| Compound | Symmetry | Case | Method | Remark | Result |
|---|---|---|---|---|---|
| Fe3Co4Si | I4/mmm | neutral Fe monovacancy (8-fold site), supercell of 32 atoms | r²SCAN+rVV10 | - | N(E) within ~0.4 eV of EF 0.303 states/eV per atom; spin polarisation near the Fermi level 9.56 %; total spin magnetic moment of the cell 56.1 μB; largest single-site spin moment (m_max) 3.090 μB |
| Ti2Ni3Cu | P-3m1 | neutral Ni-on-Ti antisite defect, supercell of 36 atoms | DFT-LDA | doubtful: a reported test of magnetic order or of stability may not show what is said of it | N(E) within ~0.4 eV of EF 0.821 states/eV per atom |
| Sc4AsS2 | P21/m | - | GGA-PBEsol | doubtful: it relaxed to a cell whose proportions differ from the given one's by over 8% | N(E) within ~0.4 eV of EF 0.585 states/eV per atom |
| CoB | Pnma | - | rev-vdW-DF2 | - | N(E) within ~0.4 eV of EF 0.394 states/eV per atom |